Simulation summary

Crystal, Case, Theory, Remark, "Reaction energy relative to isolated adsorbed species, without coadsorbate interactions [eV]"
dissociation of adsorbed N2O to adsorbed NO and N on Ir(111) with 3.1 preadsorbed acetylacetonate ligands per nm², "1.61 nm² cell, acac: acetylacetonate", r²SCAN+rVV10//rev-vdW-DF2, not checked against measurements; an adsorbed state may be short-lived; the layer rearranges into a lower form than its reference; the layer has a lower arrangement that the search missed; the search may have missed a lower arrangement of the layer, -0.73